{"formula": "0.5 ML O(3-fold hollow)/Mo(110)-(2×1)", "case": "C atom (bonded to 3 C) of intact adsorbed benzaldehyde, adsorbate coverage of 0.89 per nm²", "xc": "r2SCAN+rVV10", "shortest C–C bond length [Å]": 1.40, "maximum bond distance r_max(C–C) [Å]": 1.48, "height h above the top non-H atom of the adsorbate-free slab [Å]": 1.7}
{"formula": "dehydrated a-SiO2 surface carrying free OH groups (1.4 per nm²) alongside strained, exposed Si atoms", "case": "C atom (in C4F6; bonded to 2 C and F) of reacted hexafluorobutadiene (inserted into a surface Si-O bond), adsorbate coverage of 0.69 per nm²", "xc": "r2SCAN+rVV10", "remark": "one small patch, and a learned potential made the glass; the surface is metastable, as it has a lower form; other products may be lower", "shortest C–C bond length [Å]": 1.33, "maximum bond distance r_max(C–C) [Å]": 1.49, "bond length d(C-F) [Å]": 1.35, "height h above the top non-H atom of the adsorbate-free slab [Å]": 1.4}